First-principles data

We ran rev-vdW-DF2 on Nb2WMoSe8 in Pmm2 (+0.75% uniaxial strain along [100]) and found that its average volume per atom is 21.3 Å^3/atom. We ran PBEsol+D3(BJ) on Cs₂BaCd₂S₄ in C2/m (remark: doubtful: it includes the strain energy of another functional's geometry) and found that its formation energy per atom is -1.27 eV per atom. When Li2YScTe4 in Imma is calculated with r²SCAN, the conduction-band effective mass is 0.44 m_e. When CdPtF6 in P-31c is calculated with MACE-MPA-0 (machine-learned potential), the c44 is 24.53 GPa, the isotropic Poisson ratio (VRH) is 0.307, the longitudinal wave speed cL in a polycrystal is 2.968 km s⁻¹, the aggregate shear-wave velocity VS is 1.567 km s⁻¹ and the Debye temperature derived from elastic moduli is 213.5 K. We ran HSE06+BSE on Ca₃Sc₃Sn₂TaO₁₄ in P321 (12 GPa) and found that its electron–hole binding energy of the lowest direct excitonic state is 0.621 eV, its first bright exciton energy EX is 4.269 eV and its BSE refractive index at 589 nm is 2.041. We ran MS-B86bl on Cd2GeSiN4 in I-42m (+1.5% biaxial strain in the (001) plane) and found that its calculated bandgap is 0.52 eV. When NaScW₂O₈ in P3̄m1 (lattice fixed to that of NaAlW₂O₈) is calculated with HSE06+BSE, the electron–hole binding energy of the lowest direct excitonic state is 1.378 eV, the first bright exciton energy EX is 4.555 eV, the strong optical absorption onset E_onset at 10 μm⁻¹ is 4.731 eV, the reflectivity R(λ = 589 nm) is 10.84 % and the refractive index at 589 nm is 1.982. When CsScZnF6 in P312 is calculated with DD-r²SCANH, the calculated minimum direct band gap is 11.52 eV. When TiWPt₂Si₄ in P2/m is calculated with GGA-PBEsol, the formation energy per atom is -0.50 eV per atom. When FePd4Zn in P4/mmm (+2.4% shear strain between [110] and [001]) is calculated with r²SCAN (remark: not the ground state), the magnetic moment per atom is 0.00 μB/atom. When Cr₂Se₂ClI in Pmm2 ((001) plane strained biaxially by +2%) is calculated with r²SCAN+SOC, the magnetic moment per atom is 1.00 μB/atom. When InBAs₂ in R3m is calculated with r²SCAN, the formation energy per atom is 0.14 eV per atom. We ran PET-OMAD-S (machine-learned potential) on CuGeSe₂ in R3̄m and found that its bulk modulus B0 is 80 GPa. When BeCu₂GeS₄ in I4̄ is calculated with GW (G₀W₀@r²SCAN), the strong optical absorption onset E_onset at 10 μm⁻¹ is 2.631 eV, the reflectivity R(λ = 589 nm) is 25.39 %, the refractive index at 589 nm is 3.032, the optical constant k at λ = 589 nm is 0.012, the refractive index at 193 nm is 2.465 and the optical constant k at λ = 193 nm is 1.591. We ran GGA-PBEsol on MnCu₁₄Al in P4/mmm and found that its formation energy per atom is -0.01 eV per atom. We ran WC on Sr₃NbN₃ in Cmcm (remark: doubtful: it includes the strain energy of another functional's geometry) and found that its formation energy per atom is -0.96 eV per atom. When CsRbH₂ in P4/mmm ((110) plane strained biaxially by +2.4%) is calculated with GGA-PBEsol, the lattice parameter a is 3.653 Å, the lattice parameter c is 7.448 Å, the ρ is 3.685 g/cm³, the mean nearest-neighbor separation is 3.127 Å, the shortest Cs–X distance (X in the first shell) is 3.185 Å and the distance from Cs to its farthest first-shell neighbor is 3.260 Å. We ran r²SCAN on V₂MnSn₅Si in C2 ((001) plane strained biaxially by +2.4%) and found that its magnetic moment per atom is 0.68 μB/atom. We ran r²SCAN on Ta₄SnC₂As in P6̄m2 ((0001) plane strained biaxially by +1.6%) and found that its lattice parameter a is 3.353 Å, its lattice parameter c is 12.50 Å, its ρ is 12.85 g/cm³, its mean nearest-neighbor separation is 2.366 Å, its shortest As–X distance (X in the first shell) is 2.658 Å and its distance from As to its farthest first-shell neighbor is 2.658 Å. When Ti₃HfCN₃ in P4/mmm (under uniaxial strain of +3% in the [110] direction) is calculated with GFN1-xTB (tight binding), the strain energy is 8.878 meV per atom and the uniaxial stress σ (positive in tension) is 8.985 GPa. We ran LDA on Rb2AgLaCl6 in Fm-3m (on the lattice of Cs2AgLaCl6) and found that its calculated bandgap is 3.08 eV. We ran rev-vdW-DF2 on PbSiC2 in Pmm2 (at 2 GPa) and found that its electronic density of states near the Fermi level (within about 0.2 eV) is 0.340 states/eV per atom. We ran optB88-vdW on MnIrZn₄ in C2/m and found that its magnetic moment per atom is 0.00 μB/atom. We ran r²SCAN on In₄SeS in R3̄m (2 GPa) and found that its average volume per atom is 25.1 Å^3/atom.